r²SCAN predicts that a suspended (111)-oriented film, 0.62 nm in thickness, of NiSi2 (space group No. 225) (conduction along [1-21] at 300 K, slab of 6 atomic layers cleaved to leave Si 0.78 Å above the underlying Ni plane on each face, ordered array of 8 O adatoms per nm² on the upper face) (remark: not checked against measurements; for the clean film: a slightly lower magnetic state may exist) has a ballistic conductance ratio G/G_clean (same crystallographic direction) of 0.622. RPBE on rescaled r²SCAN geometries gives a suspended (001)-oriented film, 0.78 nm in thickness, of MoSi2 (space group No. 139) (conduction along [110] at 300 K, slab of 6 atomic layers cleaved to leave Si 1.29 Å above the underlying Mo plane on each face, ordered array of 9.7 N adatoms per nm² on the upper face) (remark: not checked against measurements; for the clean film: very sensitive to the Fermi level) a ballistic conductance ratio G/G_clean (same crystallographic direction) of 1.75.